DFT results

1. orthorhombic AgCu<sub>2</sub>Al<sub>2</sub>In<sub>2</sub> (Amm2): r2SCAN+D4 (remark: doubtful: the cell and its end members may not have kept one structure) energy relative to the composition-weighted average of AgCu<sub>2</sub>Al<sub>4</sub> and AgCu<sub>2</sub>In<sub>4</sub> in their I4mm forms 80.25 meV atom⁻¹
2. AgCu2AlIn3 (Amm2): PBEsol (remark: doubtful: the cell and its end members may not have kept one structure) energy relative to the composition-weighted average of AgCu<sub>2</sub>Al<sub>4</sub> and AgCu<sub>2</sub>In<sub>4</sub> in their I4mm forms 39.99 meV atom⁻¹